Calculated properties

Al2Cu2Zn2ZrHf [P-4m2] was studied in HSE12s, where its DOS near E_F (about ±0.2 eV) equals 0.246 states/eV per atom.
Within OFR2, VPt [Pm-3m] is found to have a ΔH_f of -0.27 eV/atom.
Within MACE-MPA-0 (machine-learned potential), SbAlPAs [Cc] (on the lattice of TlAlPAs) is found to have a frequency of the lowest Γ-point optical mode (negative values denote imaginary frequencies) of 31.53 cm^-1.
Within DFT-PBEsol, CuCsS [Cmcm] (+2.4% uniaxial strain along [010]) (remark: without LO-TO splitting) is found to have a highest-frequency Γ mode without LO–TO splitting of 427 cm^-1.
Within HISS, CuPd2Nb [P4/mmm] (remark: doubtful: it relaxed to a cell whose proportions differ from the given one's by over 8%) is found to have a computed electronic band gap of 0.00 eV.
Bi4SeTe5 [R-3m] (-0.8% uniaxial strain along [1-100]) was studied in rVV10, where its strain energy equals 0.333 meV atom⁻¹ and its uniaxial stress σ (positive in tension) equals -0.379 GPa.
Within DFT (r2SCAN), Mn2SrBa2O8 [R-3m] (-1.5% biaxial strain in the (0001) plane) is found to have a net magnetization of 0.31 μB per atom.
Within PET-MAD-S 1.6+D3(BJ) (machine-learned potential), PdSrBr6 [R-3m] (remark: doubtful: it relaxed to a cell whose proportions differ from the given one's by over 8%) is found to have a frequency of the lowest Γ-point optical mode (negative values denote imaginary frequencies) of -32.32 cm^-1.
SnAuCu [I4mm] was studied in hybrid DFT (HSE06) (remark: doubtful), where its mean Fermi velocity ⟨v_F⟩ equals 12.19 10⁵ m/s.
Within PBE0, Mg2SO [Cmmm] (+3.6% shear strain between [010] and [100]) is found to have a computed E_g (direct) of 3.990 eV.
MgB2C2 [I4/mcm] was studied in mTASK, where its m_e* equals 0.32 m₀.
Within HISS, Ta2Li2SeS3 [P3m1] (+1.5% uniaxial strain along [1-100], other dimensions held) is found to have a computed electronic band gap of 1.18 eV.